{"formula": "diamond-cubic Ge", "sg": "Fd-3m", "case": "Bi on Ge's site next to interstitial F, at the measured lattice, charge 0, C3v symmetry", "xc": "RPBE", "remark": "the cell may be too small; may depend on the cell's size and k-points", "bond length r(F–Ge) in the defect centre [Å]": 2.014}